Relaxed structures from a DFT study of Mo on Al's site in InAlP2 (P-4m2)

They can include metastable forms and reference structures, such as a clean host or a free molecule. Learned potentials proposed many of the starting structures, and made any amorphous part.

A periodic cell (Al11In12MoP24, charge +3), relaxed in DD-RSH-CAM with forces of up to 0.16 eV/Å left:
48
Lattice="-4.0164 -8.0328 -5.6938 4.0164 -8.0328 5.6938 -8.0328 4.0164 5.6938" pbc="T T T"
Al -6.092 -6.017 -2.78
Mo -2.016 -6.03 -2.833
P -6.022 -8.047 -1.57
P -2.003 -7.996 -1.632
P -2.019 -4.078 -1.624
P -6.019 -3.982 -1.551
P -2.012 -12.065 -1.537
In -4.07 -8.015 0.024
In -8.06 -4.074 -0.035
In -4.076 -4.04 0.052
P -4.002 -10.035 1.528
P -4.024 -2.005 1.539
P 0.077 -14.063 1.648
P -0.019 -10.05 1.561
P -8.028 -6.021 1.554
P -4.009 -6.035 1.567
P -0.01 -6.038 1.577
P -8.127 -1.995 1.649
P -0.031 -2.014 1.561
Al -6.018 -10.027 2.806
Al -2.031 -10.014 2.848
Al -10.044 -6.094 2.792
Al -6.022 -6.025 2.844
Al -2.017 -6.026 2.874
Al -5.969 -2.006 2.908
Al -2.036 -2.032 2.861
P -6.013 -12.023 4.109
P -6.016 -8.042 4.119
P -6.028 -4.028 4.131
P -2.011 -4.024 4.145
P -6.035 0.022 4.128
P -2 -8.039 4.16
P 2.006 -8.018 4.157
In -8.002 -7.973 5.642
In -4.028 -7.953 5.649
In -8 3.942 5.644
In 0 -8.021 5.706
In -7.975 -3.999 5.717
In -4.009 -4.006 5.689
In -0.012 -4.012 5.692
In -7.978 -0.03 5.727
In -4.018 -0.004 5.682
P 0.014 -6.014 7.237
P -4.017 -2.002 7.233
P -4.004 -6.023 7.265
Al -6.021 -5.96 8.493
Al -1.982 -6.013 8.534
Al -6.005 -2.007 8.531

A periodic cell (Al11In12MoP24, charge -3), relaxed in DD-RSH-CAM:
48
Lattice="-4.0164 -8.0328 -5.6938 4.0164 -8.0328 5.6938 -8.0328 4.0164 5.6938" pbc="T T T"
Al -5.973 -6.054 -2.907
Al -2.02 -9.973 -2.811
P -2.014 -7.883 -1.67
P -2.027 -4.173 -1.678
P -2.052 -12.035 -1.575
P -6.019 -4.078 -1.576
P -5.999 -8.023 -1.532
In -0.103 -3.989 -0.059
In -0.072 -15.999 0.021
In -0.064 -12.136 0.018
In -3.927 -8.071 -0.026
In -8.021 -8.029 0.009
In -0.103 -8.049 -0.042
In -8.046 -4.065 -0.035
In -3.952 -3.999 -0.044
P -7.777 -2.035 1.424
P -0.036 -10.063 1.522
P -4.011 -6.034 1.536
P -0.012 -6.017 1.516
P 0.018 -2 1.541
P 0.099 -14.062 1.613
P -4.044 -10.065 1.6
P -8.03 -6.038 1.576
P -3.955 -2.025 1.603
Mo -9.797 -2.015 2.618
Al -2.009 -6.037 2.824
Al -6.048 -10.074 2.875
Al -2.018 -10.08 2.863
Al 1.95 -10.125 2.868
Al -5.999 -6.035 2.853
Al 1.958 -6.035 2.852
Al -5.946 -2.013 2.885
Al -1.958 -1.992 2.868
P -6.081 -12.087 4.148
P 1.955 -8.071 4.114
P -6.077 -8.049 4.127
P -2.043 -8.039 4.128
P -2.013 -4.029 4.137
P -6.036 -4.027 4.161
P -6.034 0.001 4.166
In -0.041 -8.085 5.7
In -4.084 -8.031 5.695
In -4.024 -4.037 5.708
In -0.019 -4.028 5.719
P -0.021 -6.057 7.245
P -4.055 -6.033 7.263
P -4.043 -2.018 7.263
Al -2.031 -6.041 8.544

A periodic cell (Al11In12MoP24, charge -1, net moment 2 μB), relaxed in DD-RSH-CAM:
48
Lattice="-4.0164 -8.0328 -5.6938 4.0164 -8.0328 5.6938 -8.0328 4.0164 5.6938" pbc="T T T"
Al -1.997 -10.003 -2.813
Al -6.123 -6.034 -2.845
P -2.015 -12.043 -1.561
P -2.012 -7.944 -1.606
P -2.013 -4.103 -1.616
P -6.031 -4.027 -1.555
P -6.028 -8.036 -1.541
In -0.022 -12.062 0.015
In -4.015 -12.048 0.012
In -8.028 -8.021 0.022
In -3.979 -8.035 -0.025
In -0.037 -8.033 -0.032
In -8.007 -3.993 0.033
In -3.979 -4.027 -0.03
In -0.044 -4.008 -0.033
In -0.029 0.01 0.016
P -0.014 -10.038 1.545
P -4.012 -6.029 1.546
P 0.003 -6.021 1.53
P -3.936 -2.02 1.545
P -0.151 -14.058 1.565
P -4.029 -10.037 1.562
P -8.017 -6.018 1.576
P -7.886 -1.994 1.581
P 0.035 -2.012 1.551
Mo -10.044 -2.011 2.642
Al -2.015 -10.05 2.848
Al -1.999 -6.019 2.833
Al 1.992 -6.025 2.848
Al 1.977 -10.073 2.876
Al -6.028 -10.042 2.873
Al -6.004 -6.027 2.866
Al -5.917 -2.003 2.853
Al -1.956 -2.004 2.85
P -2.005 -8.027 4.127
P 1.995 -8.038 4.13
P -2.002 -4.016 4.142
P -6.026 -12.04 4.182
P -6.021 -8.036 4.171
P -6.012 -4.013 4.15
P -6.02 0.003 4.159
In -3.99 -8.038 5.715
In -0.003 -8.037 5.701
In -4.011 -4.02 5.708
P -4.048 -6.021 7.264
P -0.089 -6.024 7.251
P -4.019 -2.006 7.263
Al -2.058 -6.016 8.575

A periodic cell (Al11In12MoP24, charge -1, net moment 4 μB), relaxed in DD-RSH-CAM with forces of up to 0.15 eV/Å left:
48
Lattice="-4.0164 -8.0328 -5.6938 4.0164 -8.0328 5.6938 -8.0328 4.0164 5.6938" pbc="T T T"
In -4.047 -8.002 -5.651
Al -6.127 -6.026 -2.856
P -2.017 -12.093 -1.559
P -2.02 -8.156 -1.595
P -6.026 -8.039 -1.567
P -6.05 -4.02 -1.565
P -2.026 -3.902 -1.609
In -0.043 -3.994 -0.057
In -0.026 -12.065 0.031
In -4.018 -12.049 0.007
In -3.993 -8.054 -0.037
In -8.01 -8.03 0.013
In -4 -4.002 -0.048
In -8.007 -3.993 0.058
P -0.014 -10.023 1.547
P -4.006 -6.026 1.514
P -0.009 -6.024 1.49
P -3.943 -2.009 1.545
P 0.039 -2.02 1.542
P -0.153 -14.046 1.587
P -4.037 -10.042 1.568
P -8.007 -6.04 1.576
P -7.875 -2.003 1.598
Al -2.017 -10.04 2.845
Al -1.999 -6.025 2.813
Al 1.979 -6.024 2.822
Mo -10.039 -2.015 2.798
Al -1.954 -2.012 2.835
Al -6.032 -10.043 2.884
Al 1.977 -9.971 2.854
Al -10.027 -6.093 2.855
Al -5.991 -6.039 2.859
Al -5.914 -2.004 2.853
P -2.017 -8.019 4.124
P 1.998 -7.986 4.135
P -5.993 -4.02 4.143
P -1.996 -4.023 4.123
P -6.028 -12.035 4.202
P -6.017 -8.039 4.184
P -6.008 0.003 4.159
In -8.063 -4.037 5.636
In -3.991 -8.047 5.747
In -0.009 -8.029 5.691
In -3.991 -4.017 5.702
P -4.042 -6.005 7.268
P -0.095 -6.021 7.254
P -4.019 -2.007 7.262
Al -2.057 -6.006 8.585

A periodic cell (Al11In12MoP24, charge -2, net moment 3 μB), relaxed in DD-RSH-CAM with forces of up to 0.14 eV/Å left:
48
Lattice="-4.0164 -8.0328 -5.6938 4.0164 -8.0328 5.6938 -8.0328 4.0164 5.6938" pbc="T T T"
Al -6.066 -6.031 -2.867
Al -2.008 -9.937 -2.792
P -2.031 -12.01 -1.593
P -2.004 -7.888 -1.568
P -1.989 -4.126 -1.607
P -5.992 -4.031 -1.562
P -6.008 -8.016 -1.523
In -0.022 -12.059 -0.022
In -4.008 -12.043 0.005
In -8.037 -7.998 0.008
In -3.949 -8.03 0.003
In -0.06 -8.031 0.005
In -8.001 -3.974 -0.009
In -3.938 -4.011 -0.022
In -0.058 -3.971 -0.008
P -0.136 -14.044 1.482
P -0.002 -10.064 1.543
P 0.004 -5.998 1.537
P -7.907 -1.973 1.511
P -4.026 -10.048 1.577
P -8.037 -5.988 1.563
P -4.013 -6.011 1.561
P -3.949 -1.999 1.56
P 0.036 -1.965 1.561
Mo -10.054 -1.999 2.622
Al -1.995 -10.054 2.846
Al -1.991 -6.007 2.831
Al -5.966 -1.988 2.83
Al 1.983 -10.115 2.87
Al -6.033 -10.044 2.858
Al -6.021 -6 2.851
Al 1.984 -6.011 2.853
Al -1.958 -1.977 2.856
P -6.031 -12.048 4.149
P 1.985 -8.051 4.094
P -6.032 -8.024 4.125
P -1.989 -8.018 4.106
P -6.045 -3.992 4.15
P -2.006 -4 4.142
P -6.039 0.011 4.155
In -4.008 -8.037 5.674
In 0.006 -8.032 5.689
In 3.982 -8.013 5.673
In -4.03 -4.011 5.694
P -4.048 -6.024 7.237
P -0.063 -6.022 7.248
P -4.029 -1.994 7.25
Al -2.054 -6.021 8.548

A periodic cell (Al11In12MoP24, charge -2, net moment 5 μB), relaxed in DD-RSH-CAM:
48
Lattice="-4.0164 -8.0328 -5.6938 4.0164 -8.0328 5.6938 -8.0328 4.0164 5.6938" pbc="T T T"
Al -6.066 -6.024 -2.894
Al -1.999 -10.016 -2.81
P -2.029 -12.052 -1.598
P -6.007 -8.016 -1.552
P -6.008 -4.03 -1.59
P -2.003 -8.079 -1.538
P -2.01 -3.935 -1.545
In -0.034 -12.067 -0.005
In -4.006 -12.041 -0.001
In -0.04 -8.053 -0.014
In -8.021 -8.003 -0.004
In -3.969 -8.038 -0.011
In -7.998 -3.983 0.004
In -3.984 -3.98 -0.028
In -0.047 -3.954 -0.017
P -0.141 -14.049 1.49
P 0.003 -10.056 1.549
P -4.012 -6.007 1.538
P -0.005 -6 1.501
P -7.881 -2.002 1.506
P -4.037 -10.044 1.576
P -8.027 -6.009 1.564
P -3.96 -1.983 1.571
P 0.046 -1.968 1.562
Mo -10.04 -1.994 2.738
Al -2 -10.046 2.836
Al -1.992 -6.009 2.812
Al 1.975 -6.013 2.824
Al -5.969 -1.985 2.829
Al -1.956 -1.983 2.841
Al -6.038 -10.045 2.867
Al 1.981 -10.037 2.868
Al -6.012 -6.011 2.85
P -6.029 -8.027 4.143
P -2 -8.011 4.099
P 1.984 -8.009 4.09
P -6.023 -3.997 4.144
P -1.999 -4.005 4.127
P -6.035 -12.042 4.165
P -6.035 0.016 4.155
In -3.998 -8.053 5.7
In 0.002 -8.028 5.679
In 3.975 -7.998 5.693
In -4.011 -4.014 5.692
P -4.047 -6.018 7.246
P -0.071 -6.017 7.244
P -4.027 -1.992 7.244
Al -2.053 -6.01 8.553

A periodic cell (Al11In12MoP24, net moment 3 μB), relaxed in DD-RSH-CAM:
48
Lattice="-4.0164 -8.0328 -5.6938 4.0164 -8.0328 5.6938 -8.0328 4.0164 5.6938" pbc="T T T"
Al -6.143 -6.03 -2.831
P -2.013 -12.049 -1.552
P -6.035 -8.041 -1.554
P -2.018 -8.018 -1.584
P -6.04 -4.015 -1.559
P -2.006 -4.034 -1.591
In -0.015 -12.06 0.012
In -4.021 -12.044 0.005
In -8.025 -8.029 0.019
In -4.018 -8.031 -0.015
In -8.017 -3.995 0.03
In -4.013 -4.031 -0.024
P -0.02 -10.037 1.54
P -4.014 -6.028 1.545
P 0.004 -6.028 1.536
P -3.941 -2.022 1.533
P 0.021 -2.013 1.54
P -0.153 -14.06 1.592
P -4.029 -10.034 1.553
P -8.013 -6.018 1.566
P -7.882 -1.99 1.601
Mo -10.043 -2.012 2.711
Al -2.022 -10.039 2.844
Al 1.984 -10.033 2.836
Al -10.031 -6.031 2.838
Al -2.002 -6.024 2.835
Al 2.003 -6.025 2.842
Al -1.968 -2.016 2.848
Al -6.026 -10.038 2.867
Al -6.006 -6.029 2.864
Al -5.901 -2.004 2.865
P -2.01 -8.029 4.13
P 1.995 -8.03 4.139
P -6.004 -4.016 4.145
P -2.004 -4.022 4.137
P -6.025 -12.034 4.178
P -6.022 -8.037 4.169
P -6.01 0.005 4.15
In -3.996 -8.029 5.709
In -0.009 -8.033 5.698
In 3.995 -8.024 5.705
In -8.036 -4.013 5.666
In -4.003 -4.015 5.705
In -8.035 -0.005 5.672
P -0.084 -6.02 7.243
P -4.037 -6.02 7.257
P -4.015 -2.006 7.26
Al -2.048 -6.011 8.571

A periodic cell (Al11In12MoP24, net moment 3 μB), relaxed in HSE06:
48
Lattice="-4.0164 -8.0328 -5.6938 4.0164 -8.0328 5.6938 -8.0328 4.0164 5.6938" pbc="T T T"
Al -6.127 -6.028 -2.833
P -6.045 -8.04 -1.55
P -2.017 -8.019 -1.577
P -6.042 -4.014 -1.552
P -2.009 -4.033 -1.582
P -2.02 -12.053 -1.549
In -0.017 -12.052 0.007
In -8.025 -8.03 0.027
In -4.026 -8.029 -0.018
In -8.02 -4.004 0.029
In -4.018 -4.032 -0.019
In -0.024 0.001 0.01
P -4.029 -10.034 1.542
P -0.022 -10.031 1.536
P -4.008 -6.031 1.542
P -0.004 -6.026 1.531
P -3.95 -2.015 1.528
P 0.019 -2.02 1.538
P -0.138 -14.057 1.579
P -8.009 -6.021 1.567
P -7.901 -1.992 1.59
Mo -10.044 -2.012 2.724
Al -2.025 -10.041 2.84
Al 1.984 -10.033 2.834
Al -10.03 -6.032 2.837
Al -2.003 -6.025 2.843
Al 1.998 -6.025 2.836
Al -1.974 -2.012 2.844
Al -6.024 -10.036 2.863
Al -6.001 -6.031 2.865
Al -5.916 -2.006 2.857
P -2.009 -8.036 4.137
P 1.993 -8.029 4.141
P -5.997 -4.016 4.146
P -2.004 -4.017 4.14
P -6.028 -12.031 4.179
P -6.017 -8.039 4.176
P -5.998 0.002 4.151
In -3.993 -8.021 5.713
In -0.01 -8.028 5.7
In -8.028 -4.01 5.663
In -4.001 -4.014 5.705
In -0.009 -4.016 5.701
In -8.026 -0.007 5.668
P -0.072 -6.02 7.245
P -4.033 -6.01 7.259
P -4.015 -2.01 7.258
Al -2.041 -6.012 8.571

A periodic cell (Al11In12MoP24, charge -1, net moment 4 μB), relaxed in HSE06:
48
Lattice="-4.0164 -8.0328 -5.6938 4.0164 -8.0328 5.6938 -8.0328 4.0164 5.6938" pbc="T T T"
In -4.043 -7.995 -5.647
Al -6.112 -6.022 -2.848
P -2.016 -12.091 -1.554
P -2.006 -8.152 -1.599
P -6.038 -8.037 -1.55
P -6.052 -4.017 -1.551
P -2.022 -3.905 -1.605
In -0.019 -12.069 0.032
In -8.023 -8.032 0.017
In -3.991 -8.044 -0.045
In -4.003 -4.012 -0.046
In -8.014 -3.99 0.06
P -4.043 -10.034 1.545
P -0.027 -10.027 1.538
P -3.998 -6.031 1.514
P -0.01 -6.026 1.498
P -3.949 -2.011 1.529
P 0.02 -2.021 1.532
P -0.129 -14.042 1.596
P -8.002 -6.034 1.566
P -7.899 -2.002 1.602
Al -2.031 -10.043 2.842
Al 1.973 -9.969 2.843
Al -10.031 -6.095 2.838
Al -1.998 -6.028 2.824
Mo -10.038 -2.013 2.828
Al -5.923 -2.005 2.843
Al -1.968 -2.007 2.838
Al -6.025 -10.042 2.885
Al -5.988 -6.041 2.855
P -2.024 -8.028 4.133
P 1.997 -7.989 4.146
P -5.993 -4.021 4.137
P -2.002 -4.019 4.132
P -6.03 -12.035 4.204
P -6.011 -8.038 4.19
P -6.006 0.002 4.152
In -8.049 -4.031 5.638
In -8.065 0.012 5.637
In -0.016 -8.024 5.692
In -4 -4.021 5.699
In -0.003 -4.019 5.698
In -3.992 -8.046 5.752
P -0.077 -6.019 7.249
P -4.035 -6.005 7.264
P -4.005 -2.014 7.251
Al -6.041 -2.01 8.513
Al -2.045 -6.005 8.579

A periodic cell (Al11In12MoP24, net moment 3 μB), relaxed in DD-RSH-CAM:
48
Lattice="-4.0164 -8.0328 -5.6938 4.0164 -8.0328 5.6938 -8.0328 4.0164 5.6938" pbc="T T T"
In -4.015 -8.035 -5.672
Al -6.033 -6.026 -2.842
Mo -2.008 -6.03 -2.704
P -2.031 -8.185 -1.589
P -6.028 -8.042 -1.562
P -2.007 -3.869 -1.592
P -2 -12.108 -1.541
P -6.037 -4.017 -1.547
In -4.022 -8.061 -0.004
In -8.038 -4.005 0.031
In -4.011 -4.002 -0.014
In -0.011 -4.004 -0.015
P -4.014 -6.029 1.524
P -0.014 -6.034 1.518
P -4.018 -2.004 1.55
P 0.018 -14.059 1.585
P -4.023 -10.051 1.564
P -0.004 -10.034 1.559
P -8.027 -6.036 1.553
P -8.056 -1.984 1.585
P 0.001 -2.023 1.558
Al -10.038 -6.133 2.833
Al -6.015 -6.031 2.839
Al -2.011 -6.031 2.828
Al -6.02 -2 2.849
Al -2.006 -2.013 2.84
Al -6.029 -10.044 2.861
Al -2.013 -10.042 2.854
P -6.016 -8.031 4.143
P -2.015 -8.03 4.133
P -6.02 -4.019 4.125
P -2.002 -4.022 4.121
P -6.027 0.006 4.139
P -6.027 -12.047 4.161
P 2.008 -7.979 4.153
In -8.015 -8.035 5.71
In -4.011 -8.015 5.709
In -0.009 -8.026 5.691
In -8.047 -4.036 5.663
In -4.005 -4.01 5.679
In -0.002 -4.018 5.691
In -4.013 -0.002 5.689
P -4.01 -6 7.25
P -0.007 -6.021 7.248
P -4.007 -2.008 7.238
Al -6.021 -5.92 8.527
Al -6.028 -2.012 8.511
Al -2.007 -6.014 8.552
